DFT results

Calculations on Cl4PdTl2 (space group P4/mmm) (gap: HSE06, wavelength: 1550, thickness: 500) with PBE with spin-orbit coupling, by independent particles and with the shift to HSE06's gap yield an IPA optical dielectric constant including spin-orbit interaction of 4.25.